According to r2SCAN+SOC, a neutral Cu-on-Ir antisite defect in La<sub>2</sub>Ir<sub>2</sub>Cu [No. 12] (30-atom cell, μ<sub>i</sub> = μ<sub>i</sub>(pure element)) (remark: doubtful: it includes the strain energy of another functional's geometry) has an energy of formation of 1.02 eV.